DFT results

cation-deficient rocksalt Al0.75Sc0.25N with 18.8% Zr and 6.25% compensating vacancies on the cation sublattice (unstressed, disorder represented by a single Al24Sc12Zr9N48 quasirandom cell) was studied in DFT (LDA) (remark: not checked against measurements), where its unit-cell edge length a equals 4.267 Å. wurtzite AlN in which Ca replaces 4.17% of the cations and O replaces 4.17% of the anions (stress-free, one Al46Ca2N46O2 SQS, homogeneous ferroelectric reversal along the path through the layered-hexagonal nonpolar reference) was studied in r2SCAN+rVV10, where its average anion displacement relative to the cations equals 1.166 Å and its effective charge per anion over the polarization reversal path equals -2.93 e. Within PBE0-D3(BJ)/SMD//B3LYP-D4 with 12 explicit outer waters, the exchange equilibrium [GeCl3(OH)3]^2- + Cl^- + H^+ <=> [GeCl4(OH)2]^2- + H2O in aqueous medium (remark: not checked against measurements, and ωB97M-V/SMD's mean absolute error on binding constants is 1.8 log units; a species often fell apart among outer waters) is found to have a log10 equilibrium constant (25 °C) of -2.5. Within r2SCAN+rVV10 on rescaled r2SCAN geometries, N at a vacancy trap on the Ir sublattice of AlIr in No. 221 (N with 4 Al and 1 Ir neighbors, incl. vacancy formation, μ_N from NH3 with H2 released, μ_Ir from pure Ir) (remark: not checked against measurements; the real crystal is probably full of vacancies, unlike this ideal one) is found to have a dissolution energy neglecting zero-point vibrations of 2.44 eV and an energy of solution corrected for zero-point vibrations using r2SCAN frequencies of 2.03 eV. Within RPBE//r2SCAN+rVV10, the etch step (*O)2SiF(OH) + HF(g) → (*O)SiF2(OH) + *OH (HF breaking the Si-O back bond) on OH-terminated α-quartz SiO2(0001) (9.7 geminal silanols/nm²) (A = 1.44 nm² per surface cell) (remark: not checked against measurements) is found to have an adsorption energy before reaction (negative if bound) of -0.24 eV, a ΔE from the separated reactants to the product of 0.32 eV and a best-site reaction energy, ΔE_r, with the separated reactants as the zero of energy of -0.04 eV. Within r2SCAN ΔSCF on r2SCAN+rVV10 geometries, an N atom (in C6H19AlN3; bonded to 2 C and Al, and to Al of the surface) of reacted Al(NMe2)3 (turned into C6H19AlN3 (with H from the slab, on Al and O)) on a-Al2O3 (7.2 OH/nm²) (surface coverage 0.90 nm⁻²) (remark: not checked against measurements; one small patch, and a learned potential made the glass; the surface is metastable, as it has a lower form; other products may be lower) is found to have a N 1s binding energy shift relative to N bonded to 2 C and Al in gas-phase Al(NMe2)3 of 0.71 eV, an initial-state part of the N 1s shift (relative to N bonded to 2 C and Al in gaseous Al(NMe2)3) of 1.50 eV and a final-state (screening) part of the N 1s shift (relative to N bonded to 2 C and Al in gaseous Al(NMe2)3) of -0.79 eV. Within DFT-r2SCAN, hcp Ru(10-10) with 7.6 F atoms per nm², deposited at random and annealed (mean of 2 samples, cut with its top layer 0.78 Å above the next, 92 Å² surface cell) (remark: not checked against measurements) is found to have a fraction of reflected electrons with conserved in-plane wavevector of 0.51 and a probability of electron reflection into another band of 0.61. Within LC-ωPBE-D3(BJ)/SMD//B3LYP-D4, the aqueous cleavage of the B-O bond of B(OH)2-OH by H2O2 (keeping its O-O bond) (microsolvated by 3 extra waters, 1 mol/L etchant, associative route) (remark: this method missed its lab check) is found to have an activation free energy at 25 °C (largest rise from the reactants or any earlier minimum) of 61.2 kJ mol⁻¹ and a log10(k_Eyring/s⁻¹) per bond at 25 °C with 1 mol/L etchant of 2.1. copper interstitial in amorphous GeO2 (charge state +1, averaged over cells) was studied in DD-PBE0 on r2SCAN geometries (remark: not checked against measurements; a learned potential made the glass), where its migration energy barrier to a distance of 10 Å, referenced to the lowest site equals 0.71 eV. Within DFT-HSE06, Al on Ga's site next to a vacancy of Ga in beta-Ga2O3 in C2/m (charge -1, spin 1, on the Ga site with 4 O at a mean 1.84 Å and the Ga site with 4 O at a mean 1.84 Å, about C2h symmetry, nucleus: Ga with 6 O at 1.92 to 2.11 Å, 3.46 Å from the atom with the most spin, mean of 2 alike) is found to have a ⁶⁹Ga quadrupole coupling constant of 13.1 MHz, an asymmetry parameter η of 0.11 and a spin density integrated over the atom's Voronoi cell of -0.001 electrons. Within ωB97M-V/SMD//B3LYP-D4, the HF-induced splitting of the Si–N bond in a water-solvated silicon nitride cluster (Si(NH2)2(OH)-NHSiH3) (microsolvated by 3 extra waters, 1 mol/L etchant, associative route) (remark: this method missed its lab check) is found to have a reactant complex (RC) electronic energy relative to infinitely separated reactants of -65.5 kJ mol⁻¹, an E_el(TS1, Si-O formation) − E_el(separated reactants) of -49.4 kJ mol⁻¹, an E_el(INT1, adduct) − E_el(separated reactants) of -73.7 kJ mol⁻¹, an E_el(TS2, H transfer) − E_el(separated reactants) of -72.5 kJ mol⁻¹, an electronic energy of the second intermediate (adduct) relative to the isolated reactants of -77.6 kJ mol⁻¹ and a ΔE(TS3) vs. separated reactants (3 H transfers) of -51.9 kJ mol⁻¹. Within HSE06 on r2SCAN geometries, an O atom (bonded to 1 In and 3 Zn; 3.84 Å from the defect) at an O vacancy holding one H (charge +1; as H on metal; the missing O was bonded to 1 In and 3 Zn; nearest metals Zn at 1.9 Å, Zn at 1.9 Å, Zn at 1.9 Å, In at 2.4 Å and Zn at 3.4 Å) in a-InGaZnO (In:Ga:Zn = 1:1:4) (remark: such values missed their lab check; a learned potential made the glass) is found to have an oxygen-17 quadrupolar coupling C_Q of -2.41 MHz. Within transition-state theory on PBEsol with r2SCAN+rVV10's prefactor, a single Mn adatom at a B step (with a triangular microfacet) of Cu(111) (remark: the same calculation in r2SCAN+rVV10 missed its lab check on barriers; only a scale, as the barrier is under 3 kT) is found to have a hop frequency per pathway on the terrace at 25 °C of 4.9e+11 s⁻¹, a hop frequency per pathway on the terrace at 100 °C of 6.2e+11 s⁻¹, a hop frequency per pathway on the terrace at 250 °C of 8.1e+11 s⁻¹ and a hop frequency per pathway on the terrace at 400 °C of 9.4e+11 s⁻¹. The band of the C-H stretch of CH bonded to two C and Hf (5 modes per cell) at the reacting site after the step Si-H* + HfCp(NMe2)3 → Si-Hf(C5H5)(NMe2)2* + HNMe2 on dimerized Si(100) slab (2×1 reconstruction, one terminal H per dimer atom) (A_cell = 1.2 nm²) was studied in DFT-PBEsol (remark: the product may have lower forms), where its average bond length for the stretching mode equals 1.091 Å. Within HSE06 on r2SCAN geometries, an O atom (bonded to 4 In at 2.07 to 2.30 Å) in amorphous In-Ga-Zn oxide (In:Ga:Zn = 10:1:1) (defect-free, quenched sample 2) (remark: such values missed their lab check; a learned potential made the glass) is found to have an oxygen-17 quadrupolar coupling C_Q of 1.45 MHz. the Σ35 (513)[11-2] symmetric tilt grain boundary in rock-salt MgO was studied in DFT-r2SCAN (remark: not checked against measurements), where its ideal work of separation referenced to relaxed pristine surfaces equals 3.40 J/m^2 and its ideal work of cleavage of the bulk crystal on the GB planes equals 5.86 J/m^2. The reaction MoO2Cl* + H2 → MoHOCl(OH)* on AlN(0001) with 0.75 ML NH2 and 0.25 ML NH3 on the surface Al atoms, after the reaction N-H* + MoO2Cl2 → N-MoO2Cl* + HCl (slab cell with a surface area of 1.00 nm²) was studied in rev-vdW-DF2//r2SCAN+rVV10 (remark: not checked against measurements; the polar slab has an unscreened field; the precursor's own reaction is doubtful; the reference surface relaxed to a lower form), where its transition-state energy relative to the adsorbed state equals 1.66 eV, its ΔE‡ relative to the separated reactants equals 1.56 eV and its energy change of reaction from isolated reactants to adsorbed products equals 0.83 eV. the gas-phase dissociative ionization e⁻ + SiMe3(vinyl) → SiMe2(vinyl)⁺ + CH3 + 2 e⁻ was studied in B2GP-PLYP-D3(BJ)//ωB97X-D3(BJ) (remark: not checked against measurements), where its reaction threshold energy from thermochemistry at 0 K equals 9.85 eV. wurtzite-type GaN with scandium substituted on 50% of the cation sites ((0001) film with ε_xx = ε_yy = +1% in the film plane, one Ga24Sc24N48 SQS supercell, all dipoles reversed together via the layered hexagonal structure) was studied in DFT (LDA), where its P_sp (half the switching charge along c) equals 89.1 μC cm⁻². Within RPBE at r2SCAN's lattice, a pair made of a nitrogen-on-oxygen substitution and a hydrogen interstitial defect in zircon-type HfO4Si (C1-symmetric defect with net charge 0) is found to have a H–N bond length at the defect of 1.030 Å and a d(H···O) from the defect H to the closest acceptor it faces of 2.083 Å. a near-interface N dangling bond with three Ga back bonds for SiO2 on polar-oriented GaN (1.0 Å into the GaN from interface 2, the N face, (000-1), of GaN against SiO2, total charge 0, reaction: N• + H2 → N-H + H) was studied in RPBE (remark: one path at one site in one model; not checked against measurements), where its E_TS relative to neutral DB + H2(g) equals 1.36 eV and its ΔE of reaction, isolated reactants to isolated products equals 0.21 eV. the aqueous conversion of [Ti(C6H11NO4)(OH)2] (distorted octahedral, singlet, ligand bound by 1 alcohol O, 1 alcohol OH, 1 amine N and 1 carboxyl O, protonated at coordinated alcohol O) to [Ti(C6H10NO4)(OH)(H2O)] (octahedral, singlet, ligand bound by 2 alcohol O, 1 amine N and 1 carboxyl O) (balanced by liquid water; ligand, in any protonation state: bicinate) was studied in LC-ωPBE-D3(BJ)/SMD//B3LYP-D4 with no outer waters (remark: not checked against measurements), where its standard Gibbs free energy change at 25 °C equals 5.2 kJ mol⁻¹. Within rev-vdW-DF2, Hf(NH3)CpCl adsorbed on Hf/N-terminated HfN(100) (remark: the program warned about an electronic state) is found to have a nearest surface N distance from adsorbate Hf of 2.16 Å, a shortest bond between an Hf atom of the adsorbate and an Hf atom of the surface of 3.07 Å, a nearest surface Hf distance from adsorbate C of 2.56 Å, a nearest surface Hf distance from adsorbate H of 2.30 Å, a nearest surface Hf distance from adsorbate Cl of 2.64 Å and a maximum Hf-C bond length within the adsorbate of 2.57 Å. Within B3LYP-D4/C-PCM, the aqueous cleavage of the Si-N bond of SiCl(OH)2-NHSiH3 (a cluster model of nitride with leftover Cl) by F⁻ (microsolvated by 3 extra waters, 1 mol/L etchant, associative route) (remark: this method missed its lab check; a lower path may exist; ωB97M-V's Si-N barriers are far below those from measured etch rates) is found to have a ΔG(lower → upper point) at T = 25 °C using the barrier-determining pair from ωB97M-V of 80.2 kJ mol⁻¹. Within DFT-r2SCAN, an O atom (bonded to 2 In and 2 Zn; 2.89 Å from the defect) at interstitial H (charge -1; as a hydroxyl; nearest metals Zn at 2.4 Å, Zn at 2.5 Å, In at 2.6 Å, In at 2.8 Å and In at 3.0 Å) in a-InGaZnO (In:Ga:Zn = 2:1:1) (remark: such values missed their lab check; a learned potential made the glass; metals trap two of the electrons, and in HSE06 such forms are almost never as stable as charge +1) is found to have an oxygen-17 quadrupolar coupling C_Q of -2.74 MHz and an electric field gradient asymmetry parameter of 0.33. An O atom (bonded to 3 In and 1 Zn; 3.46 Å from the defect) at an O vacancy (charge 0; the missing O was bonded to 2 In and 1 Zn; nearest metals In at 1.8 Å, Zn at 2.2 Å, In at 2.5 Å, Ga at 3.3 Å and In at 3.6 Å) in low-density a-InGaZnO4 model with ρ = 4.75 g·cm⁻³ was studied in LAK on r2SCAN geometries (remark: such values missed their lab check; a learned potential made the glass; includes a lasting rearrangement of the glass), where its oxygen-17 quadrupolar coupling C_Q equals 3.14 MHz. Si-H bond oxidation by H2O2 in aqueous solution (Si cluster model Si(SiH3)F2-H) (3 additional explicit water molecules, 1 M etchant, stepwise oxidation) was studied in ωB97M-V/SMD//B3LYP-D4 (remark: this method missed its lab check; probably too high, as this functional overestimates saddles with a long O-O bond), where its electronic energy of the second transition state relative to the separated reactants (H-O forms, Si-H breaks, O-O breaks and H transfer) equals 46.2 kJ/mol. Within DFT-HSE06, an oxygen divacancy in ferroelectric orthorhombic HfO2 (ground-state configuration in each charge state) (remark: the supercell may bias an open shell's anisotropy; not checked against measurements) is found to have a minimum eigenvalue of the elastic dipole tensor P(q = +1), electron chemical potential at the VBM (positive for a defect that expands the host) of -5.1 eV, a middle of the three eigenvalues of the elastic dipole P, charge state q = +1, Fermi level pinned at the VBM, P > 0 for expansion of -3.5 eV and a largest principal value of the elastic dipole tensor in charge state +1 with the Fermi level at the VBM (positive for lattice expansion) of -2.4 eV. the reaction MoOF4(g) + 5/2 SiH(CH3)3(g) → Mo(s) + 2 SiF(CH3)3(g) + 1/2 SiF4(g) + CO(g) + 5/2 H2(g) + 1/2 CH4(g) was studied in ωB97M(2) with measured sublimation enthalpies (remark: the same calculation in ωB97M-V missed its lab check), where its ΔH_298K for the reaction equals -3.45 eV. Within LAK on r2SCAN geometries, heavily As-doped Si3Ge (P-4m2) with 2.08% substitution on the Si sublattice (7.5×10²⁰ cm⁻³) (ordered alloy, periodic array of neutral dopants, site beside 2 Si and 2 Ge, at the undoped r2SCAN lattice, site symmetry mm2, no spin-orbit coupling) (remark: the same calculation in HSE06 missed its lab check; another form is close in energy, and other methods may prefer it) is found to have a rigid-band electron optical effective mass of the undoped host at equal carrier density of 0.456 m_e and an unscreened plasma energy of the undoped host in the rigid-band approximation at the same electron concentration of 1.51 eV. Within HSE06-D3(BJ)//r2SCAN+rVV10, the reaction Cu(CO)2* + I* → Cu vacancy + CuI(CO)2(g) at a top Cu atom (originally bonded to 3 I) on CuI(110) (1.52 nm² cell) (remark: not checked against measurements; a state may be metastable; includes a rearrangement of the surface; the vacancy's form may be peculiar to r2SCAN+rVV10) is found to have a desorption energy (E_des) of the etch product of 2.71 eV. Within r2SCAN+rVV10, polar orthorhombic (Pca21) HfO2 with Ti on 12.5% of the cation sites ((111) epitaxial film, -2% biaxial strain, alloy modeled by one Hf28Ti4O64 SQS) is found to have a volume per cation site of 31.73 Å3, an avg. polar displacement of anions vs. ideal fluorite lattice sites of 0.303 Å and a mean biaxial stress (tension positive) of -8.8 GPa.